Computed values

Formula; Case; Functional; Remark; Defect formation energy E_f for q = 0 [eV]
O vacancy near the interface of HfO₂ on SiO₂ on Si(001); 0.5 Å into the amorphous SiO2 from interface 2, the first interface of SiO2 with HfO2, at a site bonded to 2 Hf + 1 Si, Fermi level at the VBM of Si, against O2 molecules; r2SCAN; "one site in one model; not checked against measurements"; 5.78